Calculated properties

We ran DFT (r2SCAN) on HfTa5C6 (C2/m) and found that its mean atoms-in-molecules (AIM) charge on Hf is 2.03 e, its mean atoms-in-molecules (AIM) charge on Ta is 2.01 e and its mean atoms-in-molecules (AIM) charge on C is -2.01 e.
We ran r²SCAN with spin–orbit coupling on RbInF4·2H2O (C2/c) and found that its VB spin splitting is 0.00 meV, its spin-splitting parameter α of the valence band is 0.00 eV Å, its conduction-band spin splitting Δ_c is 0.00 meV and its conduction-band spin-splitting coefficient α is 0.00 eV Å.